| Crystal | Symmetry | System | Theory | Result | observed |
|---|---|---|---|---|---|
| Pb3(AsO4)2 | P2_1/c | (1 0 0)-oriented surface | r²SCAN | electron affinity χ from a semilocal functional 1.92 eV; semilocal ionization energy 5.85 eV | - |
| Sr-Pd-Zn compound Sr2PdZn | R3m | - | r²SCAN | volumetric mass density 4.32 g/cm^3; E_compound − E_competing phases -35 meV per atom; E_coh per atom 2.77 eV/atom; DOS at E_F 0.56 per eV per atom | - |
| Zn12Mo11SeO48 | C2 | - | r2SCANh | enthalpy of formation -1.88 eV/atom | - |
| Y3VO6 (yttrium vanadium oxide) | Cmc2_1 | - | r2SCAN+U | incompressibility 145 GPa | - |
| Pb5HfTi4O15 | Cm | - | r2SCAN+U | volumetric mass density 8.28 g/cm^3; E_compound − E_competing phases 11 meV per atom | - |
| Mg2CdTeSe2 | Cmc2_1 | - | r2SCAN+rVV10 | enthalpy of formation -1.10 eV/atom | - |
| In4SbAs3 | P-43m | - | HSE06 | calculated smallest valence-to-conduction band separation at the same k-point 0.21 eV; calculated band gap including spin-orbit coupling 0.00 eV | - |
| Y3IrGa3Ge2 (yttrium iridium gallium germanide) | P-62m | - | r²SCAN | enthalpy of formation -0.90 eV/atom | - |
| BaHf4S8 | R-3m | neutral S vacancy | r2SCAN+rVV10 with the RPA's correction | RPA-corrected sulfur vacancy formation energy 4.42 eV | - |
| In2HfO5 (indium hafnium oxide) | Pnma | (0 1 3)-oriented surface | r²SCAN | IP 6.75 eV | - |
| Ta3O6N | Cm | - | HSE06 | V/N 13.7 Å3/atom | - |
| AcPdSi (actinium palladium silicide) | P6_3/mmc | (10-12)-oriented surface | r²SCAN | surface energy γ 0.98 J/m2 | - |
| Lu7Bi8ZrO32 | I222 | (100) surface | r²SCAN | surface energy γ 1.05 J/m2 | - |
| NiIrSi | Pnma | (100) surface, no spin | r²SCAN | surface energy γ 1.79 J/m2 | - |
| Bi6TeO12 | R-3 | - | G0W0 with spin-orbit coupling | calculated band gap E_g 3.56 eV | - |
| AuBe5-type UNi5 | - | - | r²SCAN | volumetric mass density 11.71 g/cm^3; E_compound − E_competing phases 6 meV per atom; E_coh per atom 5.00 eV/atom; DOS at E_F 0.60 per eV per atom | density 11.31 g/cm³ (face-centered cubic) |
| K5ScO4 (potassium scandium oxide) | Pmmn | - | r2SCAN+rVV10 | calculated band gap E_g 2.60 eV | - |
| Ag8PdGa7O16 (silver palladium gallium oxide) | C2/m | (2 0 -1)-oriented surface | r²SCAN | surface energy γ 1.28 J/m2 | - |
| Y16Rh15Sn | Fm-3m | (111) surface | r²SCAN | surface energy γ 1.37 J/m2 | - |
| Al2BiP (aluminum bismuth phosphide) | I-42d | Cu in an interstitial position (Cu_i) | the study of a defect (r2SCAN+rVV10, against HSE06's band edges) | defect formation energy for a midgap Fermi level, minimized over the allowed atomic chemical potentials 1.83 eV; midgap interstitial formation energy E_form relative to the elemental phase 1.24 eV | - |
| ZrSnTe | P4/nmm | - | r2SCAN+rVV10 | V/N 24.3 Å3/atom | - |
| LaScSe3 | Pnma | - | HSE06+D3 | calculated smallest valence-to-conduction band separation at the same k-point 0.55 eV; calculated band gap including spin-orbit coupling 0.48 eV; volumetric mass density 6.03 g/cm^3; E_compound − E_competing phases -8 meV per atom | - |
| BeCdSi2As4 | I-4 | Ti on Si's site | r2SCAN, against HSE06's band edges | acceptor transition level relative to the valence band maximum 1.17 eV; depth of the defect's deepest level from the nearer band edge 0.63 eV | - |
| Ag-In compound Ag4In3 | I4/mmm | (3 1 0)-oriented surface | r²SCAN | surface energy γ 0.63 J/m2 | - |
| GeRu3O8 | Immm | - | r²SCAN | V/N 10.3 Å3/atom | - |
| SrNi5As3 (strontium nickel arsenide) | Cmcm | - | r²SCAN | elongation of the equilibrium crystal shape 1.02; flatness of the minimum-surface-energy crystal shape 1.01; Wulff area fraction of the main facet family 21 %; average surface energy γ_avg of the Wulff particle 1.194 J/m2; nanoparticle formation energy (size 5 nm) -0.411 eV/atom; particle sphericity from the Wulff construction 0.95 | - |
| Mg3NiO4 | R-3m | neutral O vacancy | r2SCAN+U with the RPA's correction | RPA-corrected oxygen vacancy formation energy 5.81 eV | - |
| MgV2O6 (magnesium vanadium oxide) | P-1 | - | r²SCAN | net magnetization 0.00 Bohr magnetons per atom | - |
| Ba-Co compound BaCo | R-3m | - | r2SCAN+rVV10 | net magnetization 0.77 Bohr magnetons per atom | - |
| Ca-Au compound Ca5Au4 | P2_1/c | (1 0 2)-oriented surface | r²SCAN | surface energy γ 0.69 J/m2 | - |
| Lu2ReC2 (lutetium rhenium carbide) | Pnma | - | r²SCAN | enthalpy of formation -0.59 eV/atom | - |
| Sn3GeO8 | Immm | - | HSE06 | calculated smallest valence-to-conduction band separation at the same k-point 2.97 eV; calculated band gap including spin-orbit coupling 2.97 eV; volumetric mass density 6.80 g/cm^3; E_compound − E_competing phases 35 meV per atom | - |